the Σ33 (225)[1-10] symmetric tilt grain boundary in bcc Ta
functional: r²SCAN
remark: may depend on the cell's size
min. Ta-Ta interatomic distance, d_min: 2.53 angstrom